Calculated properties

F_O in amorphous Ga-Zn oxide (Ga:Zn = 1:1), at an O site with original Ga–O bonds of 1.85 and 1.89 Å and Zn–O bonds of 2.12 and 2.25 Å; DD-PBE0 (remark: a learned potential made the glass; not checked against measurements; one site in one model); (+/-) level's depth below the conduction band minimum 0.29 eV
oxygen vacancy in amorphous mixed In–Si oxide, metal ratio In:Si = 14:1, mean for 10 oxygen sites, each surrounded by 4 In; HSE06 (remark: a learned potential made the glass; not checked against measurements; the RPA puts such levels lower in energy; leaves out sites that trap nothing; some of its traps are shallow in r2SCAN, and may ionise in a larger cell); thermodynamic +2/0 transition level measured down from the CBM, both charges on a single site -0.36 eV
oxygen vacancy in amorphous mixed In–Zn oxide, metal ratio In:Zn = 5:1, mean for 7 oxygen sites, each surrounded by 3 In; HSE06 (remark: a learned potential made the glass; not checked against measurements; the RPA puts such levels lower in energy; some of its traps are shallow in r2SCAN, and may ionise in a larger cell; leaves out sites that trap nothing; at some sites another trap is over 1 eV lower); thermodynamic +2/0 transition level measured down from the CBM, both charges on a single site -0.12 eV
oxygen interstitial defect in amorphous In-Ga-Zn oxide of metal composition In:Ga:Zn = 1:1:2, where, in charge state 0, a peroxide bond joins an O lying 1.97 and 2.05 Å from two Ga atoms to an O lying 1.92 Å from Ga and 1.95 Å from Zn; HSE06 (remark: a learned potential made the glass; not checked against measurements, and a related check on crystals missed; a single hole may be bound too weakly; one site in one model; includes a lasting rearrangement of the glass; a lower form of another sort isn't counted); (-/2-) level's depth below the conduction band minimum 1.50 eV; (-/2-) level relative to the valence band maximum 1.01 eV